Computed values

At the r²SCAN level, an O vacancy near the interface of SiO2 on the polar faces of 4H-SiC (model 3) (1.7 Å into the amorphous SiO2 from interface 2, the C face, (000-1), of 4H-SiC against SiO2, at a site bonded to 2 Si) (remark: one site in one model; shallow levels aren't counted) shows a stable charge across the gap of 4H-SiC of 0.00 e.